Calculated properties

- Pb2ZrTiO6 (space group R3m), Ca on Ti's site: DFT-HSE06 (remark: this charge state isn't settled) d_min(Ca–O), q = +2 2.17 Å, off-center displacement of Ca (charge state +2) 0.09 Å, d_min(Ca–O), q = -2 2.18 Å, off-center displacement of Ca (charge state -2) 0.02 Å
- α-quartz GeO₂ (space group P3₁21), calcium incorporated on the germanium sublattice (Ca_Ge): DD-RSH-CAM (remark: this charge state isn't settled) d_min(Ca–O), q = +4 2.24 Å, off-center displacement of Ca (charge state +4) 2.21 Å, d_min(Ca–O), q = +3 2.12 Å, off-center displacement of Ca (charge state +3) 2.02 Å, d_min(Ca–O), q = -1 2.12 Å, off-center displacement of Ca (charge state -1) 0.96 Å
- ordered Mg₀.₅Zn₀.₅O (space group Pmc2₁), calcium incorporated on the zinc sublattice (Ca_Zn), an ordered alloy: DD-RSH-CAM (remark: this charge state isn't settled) d_min(Ca–O), q = +2 2.11 Å, off-center displacement of Ca (charge state +2) 0.51 Å, d_min(Ca–O), q = 0 2.17 Å, off-center displacement of Ca (charge state 0) 0.07 Å